formula  space group  method  energy of formation [eV/atom]
hexagonal Zr3FeGa3Ge2  P-62m  r²SCAN  -0.53
tetragonal Ti2Ir5AlB2  P4/mbm  r²SCAN  -0.82